Q: What does PET-OMat-S (machine-learned potential) give for Sr2RuFeO6 (No. 12) (ε_[100] = -0.5%, uniaxial)?
A: The volume is 12 Å³ per atom.